r2SCAN+rVV10 gives a parallel bilayer of Bi2Se3 on InSe midway between AbbA BcAbC and AbbA CaBcA stacking (stacking listed bottom to top, anions in uppercase, layers strained to a common in-plane lattice constant) (remark: not checked against measurements) an energy relative to AbbA BcAbC stacking of 20.26 meV per unit cell, a vertical separation between the closest atomic planes of neighboring layers of 3.154 Å and an electrostatic potential step Δφ across the slab (vacuum above minus below) of -10.0 mV.